Computed values

| Crystal | Symmetry | System | Method | Remark | Length of the most compressed Si-C bond, C core [Å] | d_max(Si–C) at the C core [Å] | d_min(C-C) at the C core [Å] | max. C-C bond length, C core [Å] |
|---|---|---|---|---|---|---|---|---|
| SiC | F-43m, No. 216 | Frank partial bounding an intrinsic stacking fault, partial with b = 1/3⟨111⟩ bounding a (111) stacking fault, ξ ∥ ⟨110⟩, lowest-energy core of those found, dipole supercell with cores 13 Å apart | r²SCAN | not checked against measurements; the cell has little or no gap, so it may not be converged | 1.80 | 2.04 | 1.52 | 1.75 |